- Cd4Te3S (P3m1): r²SCAN crystallographic density Dx 5.50 g cm⁻³, energy relative to competing phases 39 meV per atom, cohesion energy 2.34 eV atom⁻¹